Computed values

We ran harmonic transition-state theory on rev-vdW-DF2 on the surface reaction NHN_ads → N2_ads + H_ads on single-crystal Mo(321) (remark: this method missed its lab check on barriers) and found that its log10 of the forward rate constant in s⁻¹ (200 °C) is 7.8, its log10 of the forward rate constant in s⁻¹ (300 °C) is 8.7, its log10 of the forward rate constant in s⁻¹ (400 °C) is 9.4 and its log10 of the backward rate constant in s⁻¹ (300 °C, per site at unit coverages) is -0.5.
We ran harmonic transition-state theory on RPBE//rev-vdW-DF2 on the transfer of one O atom from adsorbed cyclo[CH(O)CHCHCHCHCH] to the Ru(0001) surface to leave adsorbed C6H6 and found that its log10 of the forward rate constant in s⁻¹ (200 °C) is 7.3, its log10 of the forward rate constant in s⁻¹ (300 °C) is 8.3, its log10 of the forward rate constant in s⁻¹ (400 °C) is 9.0 and its log10 of the backward rate constant in s⁻¹ (300 °C, per site at unit coverages) is -3.7.